DFT results

formula & case & functional & remark & volumetric mass density [g/cc] \\
\hline
amorphous Ta72Si18N10 & melt-quenched & PBEsol & a learned potential made the glass & 14.3 \\